DFT results

formula	space group	method	remark	ΔEf [eV/atom]	experiment
PtCoNi₆	Pmm2, no. 25	LDA	doubtful: it includes the strain energy of another functional's geometry	0.0	-
Sr2TaNbO7	Amm2	SCAN+rVV10	doubtful: it includes the strain energy of another functional's geometry	-3.4	-
InGa₂BP₄	R3m, no. 160	r2SCAN	-	-0.2	-
NbWMoS₆	P3m1, no. 156	vdW-DF3-opt1	-	-1.1	-
KTiSe₂	C2/c, no. 15	LAK	doubtful: it includes the strain energy of another functional's geometry	-1.4	-
SbSnPS6	R3	PBEsol+D3(BJ)	doubtful: it includes the strain energy of another functional's geometry	-0.3	-
Ba₂SbSiAs	P2₁/m, no. 11	PBEsol	-	-0.8	-
Nb₃Pt₂	P6₃/mmc, no. 194	HSE06	-	-0.1	-
AuZn₃	Pmm2, no. 25	LDA	doubtful: it includes the strain energy of another functional's geometry	-0.1	AuZn3 (Pm-3n): formation enthalpy = -93.8 kJ/mol (298 K)
TiMn₂Al	P4/mmm, no. 123	WC	-	-0.3	-
Al5SiTe4	I4/m	PET-OMat-S (machine-learned potential)	-	-0.1	-
CClF₃	Cmc2₁, no. 36	LDA	doubtful: it includes the strain energy of another functional's geometry	-1.6	-
Y₃ScGeBiSe₂	Pm, no. 6	HSE06	-	-1.5	-
Al₄NAsSb₂	P3m1, no. 156	r2SCAN	-	-0.2	-
YSe	P63mc	r2SCAN	-	-1.5	-
WMn₂Ge	P4/mmm, no. 123	rSCAN	-	0.2	-
Sr₂W₃O₈	C2/m, no. 12	r2SCAN	-	-2.4	-
WRh₃	P6₃/mmc, no. 194	LDA	-	-0.3	-
IrCo₅Al₂	Amm2, no. 38	r2SCAN+rVV10	doubtful: it includes the strain energy of another functional's geometry	-0.2	-
YbH4N2	I41/amd	MS0	doubtful: it includes the strain energy of another functional's geometry	-0.7	-
Sc₂SiSe	R3̄m, no. 166	RPA@r2SCAN	-	-1.2	-
NbTaV2C4	C2/m	r2SCAN	-	-0.6	-
MnPt2Li	Fm-3m	MACE-MPA-0 (machine-learned potential)	not the ground state	-0.5	-
Li₂Lu₂Pd₂SnSi	R3m, no. 160	HSE06	-	-0.8	-